Simulation summary

LDA gives TiSiO$_{4}$ (space group Cmmm) (+1.5% isotropic strain within the (001) plane) a computed electronic band gap of 1.0 eV.

PBEsol predicts that ordered ZnS$_{0.8}$Se$_{0.2}$ (space group R3m) has a computed electronic band gap of 1.6 eV.

revTPSS gives PbMgGe$_{2}$N$_{4}$ (space group Cm) a computed electronic band gap of 1.2 eV.

GLLB-SC gives ordered GeS$_{0.5}$Te$_{0.5}$ (space group Cm) a computed electronic band gap of 0.7 eV.